Crystal, Symmetry, Case, Method, Remark, Result
NdCuW2O8, P-1, holes, HSE06 hybrid DFT, -, Seebeck coefficient at 600 K (doping 1e+18 per cm³) 738 μV/K; Seebeck coefficient at 600 K (doping 1e+19 per cm³) 540 μV/K; Seebeck coefficient at 600 K (doping 1e+20 per cm³) 342 μV/K; Seebeck coefficient at 600 K (doping 1e+21 per cm³) 151 μV/K
Sr5Sn3, "I4/mcm, tetragonal", holes, HSE06+SOC, -, Seebeck coefficient at 600 K (doping 1e+18 per cm³) -46 μV/K; Seebeck coefficient at 600 K (doping 1e+19 per cm³) -44 μV/K; Seebeck coefficient at 600 K (doping 1e+20 per cm³) -19 μV/K; Seebeck coefficient at 600 K (doping 1e+21 per cm³) 65 μV/K
Ba2P2S6, P21/c, holes, r2SCAN+SOC, -, Seebeck coefficient at 600 K (doping 1e+18 per cm³) 762 μV/K; Seebeck coefficient at 600 K (doping 1e+19 per cm³) 564 μV/K; Seebeck coefficient at 600 K (doping 1e+20 per cm³) 367 μV/K; Seebeck coefficient at 600 K (doping 1e+21 per cm³) 176 μV/K
y-Y2Si2O7, -, holes, HSE06+SOC, -, Seebeck coefficient at 600 K (doping 1e+18 per cm³) 752 μV/K; Seebeck coefficient at 600 K (doping 1e+19 per cm³) 554 μV/K; Seebeck coefficient at 600 K (doping 1e+20 per cm³) 357 μV/K; Seebeck coefficient at 600 K (doping 1e+21 per cm³) 174 μV/K
Mg6SnO8, Fm-3m, electrons, HSE06+SOC, -, Seebeck coefficient at 600 K (doping 1e+18 per cm³) -450 μV/K; Seebeck coefficient at 600 K (doping 1e+19 per cm³) -257 μV/K; Seebeck coefficient at 600 K (doping 1e+20 per cm³) -95 μV/K
huntite-type DyAl3(BO3)4, -, holes, r2SCAN+SOC, "The holes are so heavy that they may hop rather than move in bands, which the calculation assumes", Seebeck coefficient at 600 K (doping 1e+18 per cm³) 892 μV/K; Seebeck coefficient at 600 K (doping 1e+19 per cm³) 694 μV/K; Seebeck coefficient at 600 K (doping 1e+20 per cm³) 496 μV/K; Seebeck coefficient at 600 K (doping 1e+21 per cm³) 302 μV/K
luzonite-type In0.75Ga0.25As, "P-43m, cubic", holes, r2SCAN+SOC, "The undoped crystal's own electrons and holes change the coefficient by 10 μV/K or more up to 10¹⁸ per cm³ at 300 K, up to 10¹⁹ at 600 K and up to 10¹⁹ at 900 K, and the second set's often at heavier doping and lower temperature too. Those values, of which some even have their sign reversed, hang on the gap, and on giving electrons and holes the same relaxation time. r2SCAN usually makes a gap too narrow. HSE06 gives these bands a gap of 0.48 eV", Seebeck coefficient at 600 K (doping 1e+18 per cm³) -44 μV/K; Seebeck coefficient at 600 K (doping 1e+19 per cm³) 326 μV/K; Seebeck coefficient at 600 K (doping 1e+20 per cm³) 193 μV/K; Seebeck coefficient at 600 K (doping 1e+21 per cm³) 80 μV/K
ordered Zr0.75Ti0.25O2, "I-42m, tetragonal", electrons, r2SCAN+SOC, -, Seebeck coefficient at 600 K (doping 1e+18 per cm³) -774 μV/K; Seebeck coefficient at 600 K (doping 1e+19 per cm³) -576 μV/K; Seebeck coefficient at 600 K (doping 1e+20 per cm³) -378 μV/K; Seebeck coefficient at 600 K (doping 1e+21 per cm³) -186 μV/K